## orthorhombic LaPb2 (Cmmm)
PBEsol results
E_f: -0.57 eV/atom
measured: LaPb2 (phase not stated): formation enthalpy = -180.8 kJ/mol, or -0.6246 eV/atom (direct isoperibol calorimetry)

## orthorhombic Mg3MoN4 (Pmn2_1), ε_biax = -0.75% in the (010) plane
HSE06 results
volume per atom: 12.6 Å3/atom

## rhombohedral Ni4B (R-3m)
r2SCAN results
E_f: 0.00 eV/atom

## Pb2MgSnS4 (Pmm2)
r2SCAN results
589 nm reflectivity: 40.30 %
n at 589 nm: 4.090
optical constant k at λ = 589 nm: 1.223
n at 193 nm: 1.346
optical constant k at λ = 193 nm: 1.657

## tetragonal WRu3FeSi5 (P4mm)
HSE06 results
theoretical energy band gap: 0.00 eV

## V4IrNi3 (R-3m)
r2SCAN results
remark: doubtful
net magnetization: 0.30 μB per atom

## beta-Cr2N
LDA+SOC results
DOS near EF (about ±0.2 eV): 1.049 states/eV per atom

## rhombohedral MgAlAsSe (R3m)
BEEF-vdW results
harmonic mean of the directional hole effective masses: 0.269 m_e

## monoclinic HgZnSeTe (Cc)
Stillinger-Weber (force field) results
B0: 56 GPa

## TaSiC2 (Pmm2)
rev-vdW-DF2 results
DOS near EF (about ±0.2 eV): 0.342 states/eV per atom

## Ba5SrLa2In8 (I4/mmm), +2% biaxial strain in the (100) plane
HSE03 results
volume per atom: 37.5 Å3/atom

## cubic RbK2P (Fm-3m)
PBEsol results
volume per atom: 31.2 Å3/atom

## orthorhombic CoFeBi2O8 (Cmmm), pressure: 3 GPa
r2SCAN results
remark: doubtful: two programs disagree under PBEsol
589 nm reflectivity: 30.34 %
optical constant k at λ = 589 nm: 1.354

## tetragonal BeFeSi (I4mm), using the BeOsSi cell parameters
r2SCAN0 results
theoretical lowest direct band-gap energy E_dir: 2.834 eV

## tetragonal Ta2NbWCo8 (P-4m2)
PBEsol results
DOS near EF (about ±0.4 eV): 1.517 states/eV per atom

## tetragonal Ti5Rh4Co (P4/mmm)
rMS-RPBEl results
DOS near EF (about ±0.2 eV): 0.967 states/eV per atom
spin polarization near the Fermi level: 2.90 %